Within HSE06 on r²SCAN+rVV10 geometries, layered hexagonal (held flat) Ga0.75Sc0.25N with Y on 4.17% of the cation sites (stress-free, one quasi-random Ga34Sc12Y2N48 cell) (remark: this method missed its lab check) is found to have a calculated band gap (counting any defect levels) of 2.63 eV. Si-substituted Pca2₁ ZrO2, 6.25% of cation sites (polar-phase (001) in-plane lattice, ε_∥ = -2%, this phase in its lowest-energy epitaxial orientation, single quasirandom Zr30Si2O64 supercell) was studied in DFT-LDA (remark: not checked against measurements), where its calculated band gap (counting any defect levels) equals 3.75 eV. Within r²SCAN+rVV10, HfO2:Sc (Pca2₁, 12.5% cation-site substitution, 3.12% of O sites vacant for charge balance) ((111) thin film under +2% biaxial strain, one quasirandom Hf28Sc4O62 supercell) (remark: not checked against measurements) is found to have a calculated band gap (counting any defect levels) of 4.09 eV. Within HSE06 on r²SCAN+rVV10 geometries, monoclinic (P21/c) Hf0.5Zr0.5O2 with Al on 6.25% of the cation sites and compensating vacancies on 1.56% of the O sites (clamped to the polar phase's (001) plane at +1% biaxial strain, in its own lowest orientation, one quasi-random Hf15Zr15Al2O63 cell) (remark: not checked against measurements) is found to have a calculated band gap (counting any defect levels) of 5.41 eV. Within HSE06 on r²SCAN+rVV10 geometries, anatase TiO2 with 4 Ti replaced by Zr in a supercell of 8 formula units (single stress-free SQS cell, P21) (remark: not checked against measurements) is found to have a calculated band gap of 3.90 eV. Within HSE06 on r²SCAN+rVV10 geometries, Mg/Nb co-doped zinc-blende GaN (16.7% Mg and 8.33% Nb, as fractions of cation sites) (zero pressure, one Ga36Mg8Nb4N48 SQS) (remark: this method missed its lab check) is found to have a calculated band gap (counting any defect levels) of 1.75 eV. layered hexagonal (held flat) AlN with B on 25% of the cation sites, with the dopants confined to every second basal plane (stress-free, Al36B12N48 cell) was studied in r²SCAN (remark: the same calculation in HSE06 missed its lab check), where its calculated band gap (counting any defect levels) equals 3.57 eV. rutile TiO2 with 1 La for Ti and 1 interstitial Li in 8 formula units (lowest arrangement found, stress-free, space group P1) was studied in DFT-LDA (remark: not checked against measurements; the rutile cell is partly reconstructed), where its calculated band gap equals 2.74 eV. Within HSE06 on r²SCAN+rVV10 geometries, ZrO2:(Lu,Nb) in the polar Pca2₁ phase, on 6.25% and 6.25% of cation sites respectively (no applied stress, one quasirandom Zr28Lu2Nb2O64 supercell, single-domain homogeneous reversal by way of the T phase (P4_2/nmc)) is found to have a calculated band gap (at the transition state) of 4.85 eV. Within DD-PBE0 on r²SCAN+rVV10 geometries, a rutile TiO2 supercell (8 formula units) with 1 Y and 1 P substituting for Ti atoms (minimum-energy configuration among those examined, symmetry P1, at zero applied stress) (remark: not checked against measurements) is found to have a calculated band gap of 3.91 eV. tetragonal (P42/nmc) Hf0.5Zr0.5O2 with Cr on 6.25% of the cation sites and compensating vacancies on 1.56% of the O sites (stress-free, one quasi-random Hf15Zr15Cr2O63 cell) was studied in DFT-LDA (remark: not checked against measurements; the tetragonal cell is distorted, and is tetragonal only on average), where its calculated band gap (counting any defect levels) equals 0.83 eV. Within HSE06 on r²SCAN+rVV10 geometries, HfO2 (Pbcn, SG 60) with carbon at 3.12% of cation sites (zero pressure, one Hf31CO64 SQS) (remark: not checked against measurements) is found to have a calculated band gap (counting any defect levels) of 6.01 eV. Within DD-PBE0 on r²SCAN+rVV10 geometries, anatase TiO2 with 6 Ti replaced by Zr in a supercell of 8 formula units (P-1, one SQS, σ_ij = 0) (remark: not checked against measurements) is found to have a calculated band gap of 4.74 eV. perovskite-type SrHfO3 with 1 Sr atom and 1 O atom removed from a cell of 8 formula units (lowest-energy ordering sampled, stress-free Pm structure) was studied in HSE06 on r²SCAN+rVV10 geometries (remark: not checked against measurements), where its calculated band gap equals 4.37 eV. In the lab, C (P63/mmc) shows a band gap of 0.0 eV (graphite, 0 K). Within r²SCAN+rVV10//rev-vdW-DF2, 2H graphite (carbon) (remark: on a k-mesh that can miss the band edges) is found to have a calculated band gap of 0.45 eV. Within DFT-LDA, zirconium-doped wurtzite AlN (6.25% of the cation sites) with 2.08% compensating cation vacancies ((0001) thin film under +3% biaxial strain, one quasirandom Al44Zr3N48 supercell) (remark: the same calculation in HSE06 missed its lab check) is found to have a calculated band gap (counting any defect levels) of 2.52 eV.